{"compound": "alpha-Al2O3", "space_group": "R-3c", "system": "Ga on Al's site next to La on Al's site, charge +2, spin 1, about C1 symmetry, nucleus: Al with 6 O at 1.78 to 2.24 Å, 6.63 Å from the atom with the most spin", "method": "HSE06 hybrid DFT", "remark": "the isotropic part lacks core polarization", "smallest-magnitude principal component of A(²⁷Al) [MHz]": -9.58, "intermediate-magnitude principal value of the ²⁷Al hyperfine tensor [MHz]": -9.95, "largest-magnitude principal value of the ²⁷Al hyperfine tensor [MHz]": -10.4}
{"compound": "the reaction hfac* + NH3* → Hhfac* + NH2* on Ir(100)", "system": "Hhfac: hexafluoroacetylacetone (enol), hfac: hexafluoroacetylacetonate", "method": "harmonic transition-state theory on RPBE//rev-vdW-DF2", "log10 of the site-normalized backward rate constant in s⁻¹ at unit coverages, 300 °C": 4.9}
{"compound": "monoclinic HfO2", "system": "C_O-La_Hf, charge +3, on the O site with 3 Hf at 2.04 to 2.14 Å, atom: Hf with 6 O at 2.07 to 2.22 Å and 1 C at 2.38 Å, 2.2 Å from the defect", "method": "HSE06 ΔSCF on r²SCAN geometries", "remark": "such values missed their lab check, which had only other elements; the frozen core may make Hf's shifts 10 to 20% too large", "Hf 4f core-level shift relative to the perfect crystal [eV]": 0.56}
{"compound": "Sc-substituted polar orthorhombic HfO2 with Sc on 6.25% of cation sites and 1.56% of the O sites vacant to compensate it", "system": "(111) film with εxx = εyy = +1% in the film plane, one Hf30Sc2O63 SQS supercell, all polar units switched together via the tetragonal phase", "method": "r2SCAN meta-GGA", "remark": "the same calculation in r2SCAN+rVV10 missed its lab check; the tetragonal structure is distorted; real films switch at far lower fields", "forward intrinsic coercive field (maximum-slope estimate from the switching path) [MV/cm]": 14.5, "backward intrinsic coercive field (maximum-slope estimate from the switching path) [MV/cm]": 15.0}
{"compound": "AlN", "system": "Y_Al-N_i, charge +2, spin 1/2, about C1 symmetry, nucleus: Al with 4 N at 1.83 to 2.00 Å, 2.49 Å from the atom with the most spin", "method": "DD-PBE0 on HSE06 geometries", "remark": "the isotropic part lacks core polarization", "a_iso(²⁷Al) [MHz]": 20.7, "b(²⁷Al) = (A∥ − A_iso)/2 [MHz]": 4.60}
{"compound": "Ge(100)-(2×1):H,SH (one of each per dimer, SH at the same end of every dimer in a row)", "system": "band of the rock of CH3 bonded to Si (the highest in wavenumber of 3 such; 3 modes per cell) at the reacting site after the step S-H* + SiMe3(NMe2) → S-SiMe3* + HNMe2, 1.3 nm² per periodic cell", "method": "DFT (PBEsol)", "remark": "not checked against measurements; the product may have lower forms", "per-cell infrared absorption intensity for light polarized normal to the surface [km/mol]": 90}
{"compound": "gaseous Sc(SH)3", "system": "name: tris(sulfanyl)scandium", "method": "G0W0@ωB97X-D3(BJ)//ωB97X-D3(BJ)", "remark": "not checked against measurements", "negative of the energy of occupied level 7 relative to vacuum, counted from the highest, degenerate levels grouped [eV]": 21.9}
{"compound": "second intermediate of Ga-As bond breaking in the aqueous etching of GaAs by HF (modeled with the Ga(OH)2(H2O)-AsH2 cluster)", "system": "6 further explicit waters, etchant at 1 mol/L, a path on which the metal first binds the new group; at this point: with the bond whole and a new group other than water on the metal", "method": "ωB97M-V/SMD//B3LYP-D4", "Wiberg bond index of the Ga–As bond to the leaving group": 0.42, "q_IAO(central Ga) [e]": 1.25, "leaving As atom charge (IAO) [e]": 0.29, "Wiberg bond index of the newly formed Ga–F bond": 0.50}
{"compound": "reaction NiCp(NO)* → Ni(Cp)* + NO* on Al-terminated Ni2Al3(10-11)", "method": "harmonic transition-state theory on r²SCAN+rVV10//rev-vdW-DF2", "remark": "the same calculation in rev-vdW-DF2 missed its lab check on barriers; it probably has a faster way to split; only an estimate, as no saddle converged; further bonds break past the saddle", "log10 of the forward rate coefficient in s⁻¹ at 200 °C": 8.8, "log10 of the forward rate coefficient in s⁻¹ at 300 °C": 9.5, "log10 of the forward rate coefficient in s⁻¹ at 400 °C": 10.0, "log10 of the site-normalized backward rate constant in s⁻¹ at unit coverages, 300 °C": -13.0, "log10 of the reactive sticking coefficient at 300 °C": 0.0}
{"compound": "ZnO", "system": "F_O-V_Zn, net spin moment: 2 μB for charge +1, 1 μB for charge 0", "method": "r2SCAN meta-GGA", "remark": "one charge would lose its carrier to a band; depends on the cell's size; such energies were too low in their lab check", "vertical emission energy for radiative electron capture at charge state +1 [eV]": 1.15, "vertical photoionization energy for hole emission from charge state +1 [eV]": 0.11}
{"compound": "wurtzite BeO", "system": "diffusion of beryllium-site lithium via beryllium vacancies, path: the lowest for long-range travel within one plane, charge -3", "method": "DFT (PBEsol)", "remark": "the pair may not be bound; a rival form or path lies close; not checked against measurements", "ΔVm (> 0 if the migration barrier rises under compression) [Å^3]": -0.7, "strain derivative of the migration barrier for biaxial strain in the (001) plane (tensile positive) [meV/%]": 2, "min. dE_m/dε over orientations (uniaxial stress ∥ [100], tensile ε > 0) [meV/%]": -53, "upper limit over orientations of the slope of hopping barrier versus tensile strain, uniaxial loading along [100] [meV/%]": 60}
{"compound": "the gas-phase dissociation RhCp(vtms)⁺ → RhCp⁺ + SiMe3(vinyl)", "system": "vtms: vinyltrimethylsilane", "method": "ωB97M-V//ωB97X-D3(BJ)", "remark": "not checked against measurements", "dissociation energy at 0 K [eV]": 2.40}
{"compound": "NbN", "space_group": "P-6m2", "system": "dissolved Ti, rich limits set by the pure elements or spontaneous vacancies, ignoring other compounds", "method": "RPBE on r²SCAN geometries", "remark": "not checked against measurements; this route is in doubt", "equilibrium interstitial diffusion activation energy Q in the Nb-rich limit, measured from its lowest-energy site [eV]": 11.19, "equilibrium interstitial diffusion activation energy Q in the N-rich limit, measured from its lowest-energy site [eV]": 13.10}
{"compound": "reaction Rh(C2H4)2(acac)* → Rh(C2H4)2* + acac* on Rh(211) precovered with 7.3 CO per nm²", "system": "1.78 nm² cell, acac: acetylacetonate", "method": "harmonic transition-state theory on optB88-vdW//rev-vdW-DF2", "remark": "the same calculation in rev-vdW-DF2 missed its lab check on clean surfaces' barriers; the barrier may be far too high, as the path may not begin at the reactant's lowest pose; a lower path may have been missed; may be too fast, as any rise to the separated fragments isn't counted", "log10 of the forward rate coefficient in s⁻¹ at 200 °C": 3.9, "log10 of the forward rate coefficient in s⁻¹ at 300 °C": 5.5, "log10 of the forward rate coefficient in s⁻¹ at 400 °C": 6.7, "common logarithm of the reaction probability per surface collision from the gas phase at 300 °C, layer blocking not included": 0.0}
{"compound": "ZnSe", "system": "In_Zn-Li_Zn, charge state 0", "method": "r2SCAN meta-GGA", "remark": "such values missed their lab check, which had only other elements", "mean initial-state Zn 2p binding energy shift of 2 atoms at 5.2 Å from the defect centre, relative to the pristine crystal [eV]": -0.16, "mean initial-state Zn 2p binding energy shift of 2 atoms at 5.3 Å from the defect centre, relative to the pristine crystal [eV]": -0.17, "initial-state Zn 2p core-level shift ΔEB with respect to the perfect crystal for the atom at 5.9 Å from the defect centre [eV]": -0.19, "initial-state Zn 2p core-level shift ΔEB with respect to the perfect crystal for the atom at 6.1 Å from the defect centre [eV]": 0.17}
{"compound": "rutile GeO2", "space_group": "No. 136", "system": "vanadium-for-germanium substitution, charge -1, spin 1, about D2h symmetry, nucleus: O with 3 Ge at 1.86 to 1.93 Å, 3.46 Å from the atom with the most spin, mean of 4 alike", "method": "PBEsol on HSE06 geometries", "isotropic hyperfine interaction with the oxygen-17 nucleus [MHz]": -3.72, "¹⁷O dipolar hyperfine coupling T (A∥ = a_iso + 2T) [MHz]": -0.25, "CQ(¹⁷O) [MHz]": 7.74, "net spin within the atom's Voronoi cell [electrons]": 0.004}
{"compound": "a-In-Zn-O (cation ratio In:Zn = 1:3)", "system": "O atom (bonded to 4 Zn; 3.94 Å from the defect) at an O vacancy holding one H (charge +1; as H on metal; the missing O was bonded to 4 Zn; nearest metals Zn at 1.9 Å, Zn at 2.0 Å, Zn at 2.0 Å, Zn at 3.0 Å and Zn at 3.5 Å)", "method": "HSE06 on r²SCAN geometries", "remark": "such values missed their lab check; a learned potential made the glass", "C_Q (e²qQ/h) of ¹⁷O [MHz]": -2.01}
{"compound": "a shorted capacitor of polar (Pca21) Hf0.5Zr0.5O2 (001) between Ti-ended TiN(111) electrodes", "system": "8 cation planes thick, ordered alloy, rock-salt TiN strained to fit the film, abrupt single-domain model, polarization counted from cubic fluorite, with 1/2 N added for each outermost cation at its top interface, at the bottom electrode", "method": "r²SCAN+rVV10", "remark": "this method missed its lab check; a band edge is near the Fermi level in r2SCAN+rVV10, so carriers may spill into the film; electrons in the film probably pin an interface's barrier; includes any change in the interface's bonding", "electron barrier with polarization pointing away from the electrode minus that with it pointing toward the electrode [eV]": 0.48}
{"compound": "a-In–Ga–Zn–O with cation ratio In:Ga:Zn = 1:4:1", "system": "O atom (bonded to 2 In and 1 Ga; 2.65 Å from the defect) at an O vacancy holding two H (charge +2; as one H on metal and a hydroxyl; the missing O was bonded to 3 Ga; nearest metals Ga at 1.5 Å, Zn at 2.9 Å, Ga at 3.0 Å, Ga at 3.0 Å and Ga at 3.0 Å)", "method": "HSE06 on r²SCAN geometries", "remark": "such values missed their lab check; a learned potential made the glass; includes a lasting rearrangement of the glass", "C_Q (e²qQ/h) of ¹⁷O [MHz]": 5.48}
{"compound": "SnS2 under HfSSe (Se-Hf-S from the bottom), AbC AcB-stacked bilayer", "system": "stacking listed bottom to top, anions in uppercase, layers strained to a common in-plane lattice constant", "method": "r²SCAN+rVV10", "remark": "not checked against measurements", "valence band edge Ev at the zone centre relative to the vacuum above the top surface [eV]": -6.071, "layer 1 character of the valence-band maximum (bottom layer = 1) [%]": 0.00, "layer 2 character of the valence-band maximum (bottom layer = 1) [%]": 100, "M-point conduction-band minimum (CBM) measured from the upper-surface vacuum level [eV]": -5.150, "proportion of the conduction-band-edge state localised in layer 1 from the bottom [%]": 64, "proportion of the conduction-band-edge state localised in layer 2 from the bottom [%]": 36}
{"compound": "a-In-Ga-O (cation ratio In:Ga = 2:1)", "system": "Ga atom (bonded to 5 O; 2.78 Å from the defect) at interstitial H (charge -1; as a hydroxyl; nearest metals In at 2.6 Å, In at 2.6 Å, In at 2.6 Å, Ga at 2.8 Å and In at 2.9 Å)", "method": "r2SCAN meta-GGA", "remark": "such values missed their lab check; a learned potential made the glass; it may ionize in a larger cell; metals trap two of the electrons, and in HSE06 such forms are almost never as stable as charge +1", "⁷¹Ga NMR quadrupolar coupling parameter C_Q [MHz]": -6.5, "ηQ": 0.53}
{"compound": "OsAl", "space_group": "No. 221", "system": "Pd_Os", "method": "optB86b-vdW on r²SCAN geometries", "remark": "not checked against measurements", "Pd impurity formation energy, referenced to bulk Pd and bulk Os [eV]": -1.16}
{"compound": "amorphous In-Ga-Zn oxide (In:Ga:Zn = 1:2:1)", "system": "O atom (bonded to 1 Ga and 3 Zn; 3.49 Å from the defect) at an O vacancy (charge +2; the missing O was bonded to 2 Ga and 2 Zn; nearest metals Ga at 2.1 Å, Zn at 2.2 Å, Zn at 2.5 Å, Ga at 2.6 Å and Ga at 3.4 Å)", "method": "r2SCAN meta-GGA", "remark": "such values missed their lab check; a learned potential made the glass; the sign means little, as η is near 1", "C_Q (e²qQ/h) of ¹⁷O [MHz]": -1.90, "ηQ": 0.97}
{"compound": "the aqueous equilibrium [La(C6H6O7)(H2O)7]⁺ ⇌ [La(C6H5O7)(H2O)6] + H2O + H⁺", "system": "ligand, in any protonation state: citrate", "method": "PBE0-D3(BJ)/SMD//B3LYP-D4 with no outer waters and a literature proton hydration energy", "remark": "the same calculation in ωB97M-V/SMD missed its lab check; the method's mean absolute error on like measurements is 4.1 log units", "pKa (25 °C)": 3.8}
{"compound": "an N dangling bond (backed by three Ga) with added F near the interface of Al2SiO5 on GaN(0001)", "system": "1.2 Å into the GaN from interface 2, the N face, (000-1), of GaN against Al2SiO5", "method": "HSE06 hybrid DFT", "remark": "one site in one model; this method missed its lab check", "isotropic hyperfine coupling constant A_iso of the 14N nucleus with the most spin density, charge state +1 [MHz]": 36.6}
{"compound": "a-In–Ga–Zn–O with cation ratio In:Ga:Zn = 2:1:1", "system": "13 O atoms (those within 4 Å of the defect) at an O vacancy holding one H (charge -1; as H on metal; the missing O was bonded to 3 In and 1 Zn; nearest metals In at 1.8 Å, In at 2.1 Å, Zn at 2.2 Å, In at 2.3 Å and Ga at 3.2 Å)", "method": "r2SCAN meta-GGA", "remark": "not checked against measurements; a learned potential made the glass; it may ionize in a larger cell; metals trap two of the electrons, and in HSE06 such forms are almost never as stable as charge +1; without the cell's charged background, about 0.2 eV higher per unit of positive charge", "average initial-state O 1s core-level binding energy shift relative to the same atoms in the defect-free structure [eV]": 0.00}
{"compound": "orthorhombic-phase Hf0.5Zr0.5O2 layer contacted on both sides by tungsten (001)", "system": "O vacancy (2.0 Å into the orthorhombic Hf0.5Zr0.5O2 from the electrode's outer plane that the polarization points towards; nearest its centre are W at 2.0 Å, O at 2.1 Å and Hf at 2.2 Å) in a stack", "method": "PBEsol on r²SCAN geometries", "remark": "atoms' shifts narrowly missed their lab check; one small model of the interface", "change in initial-state O 1s binding energy caused by the defect at one atom 3.2 Å from its centre [eV]": -0.12, "change in initial-state O 1s binding energy caused by the defect at one atom 3.3 Å from its centre [eV]": -0.41, "initial-state ΔBE(Zr 3d) due to the defect (avg. of 2 atoms, 3.4 Å from defect center) [eV]": 0.06, "change in initial-state O 1s binding energy caused by the defect at one atom 3.4 Å from its centre [eV]": -0.06, "change in initial-state W 4f binding energy caused by the defect at one atom 3.5 Å from its centre [eV]": 0.01, "change in initial-state W 4f binding energy caused by the defect at one atom 3.6 Å from its centre [eV]": -0.06}
{"compound": "monoclinic ZrO2", "system": "Ru_Zr, charge -3, spin 1/2, about C1 symmetry, nucleus: Zr with 7 O at 1.98 to 2.30 Å, 3.65 Å from the atom with the most spin", "method": "r²SCAN on HSE06 geometries", "remark": "not checked against measurements; this charge is never the stable one; the sign means little, as η is near 1", "quadrupolar coupling constant of ⁹¹Zr [MHz]": -34.4}
{"compound": "parallel bilayer of H-WTe2 on GaS in AbbA CaC stacking", "system": "stacking listed bottom to top, anions in uppercase, layers strained to a common in-plane lattice constant", "method": "r²SCAN+rVV10", "remark": "not checked against measurements", "energy relative to AbbA BcB stacking [meV per unit cell]": -11.5, "interlayer distance between facing atomic planes [Å]": 3.370, "electrostatic potential of the top vacuum region relative to the bottom one [mV]": 12.7, "interlayer shear mode of rigid layers [cm-1]": 15.5, "out-of-plane rigid-layer mode frequency [cm-1]": 26.1, "interlayer charge transfer (electrons moved from the lower to the upper layer) [×10¹² cm⁻²]": -1.06}
{"compound": "the reaction CHNH2* → CNH2* + H* on Al/Cu-terminated θ-CuAl2(101)", "method": "rev-vdW-DF2", "stretched C-H bond length in the TS geometry (bond breaking) [Å]": 1.62, "abs(ν_imag) at the TS, rigid slab [cm-1]": 554, "q_ads(TS), net Bader charge [e]": -1.28, "ΔE_ZPE‡ for the forward reaction [eV]": -0.18}
{"compound": "GaSb", "space_group": "No. 216", "system": "Mg_Ga at the Sb core of the 30° Shockley partial dislocation, Burgers vector 1/6⟨112⟩, line along ⟨110⟩, glide plane (111), core structure: glide set, with its core atoms paired along the line, one defect per 17.3 Å of line", "method": "r2SCAN meta-GGA", "shortest interatomic distance from Mg in the bulk crystal (charge state -1) [Å]": 2.74, "Löwdin atomic charge on Mg in the bulk (q = -1) [e]": 1.35}
{"compound": "AbbA CbA-stacked ZrSSe/GaSe heterobilayer with ZrSSe on top (S-Zr-Se from the bottom)", "system": "stacking listed bottom to top, anions in uppercase, layers strained to a common in-plane lattice constant", "method": "HSE06 on r²SCAN+rVV10 geometries", "remark": "not checked against measurements", "calculated Eg [eV]": 1.3}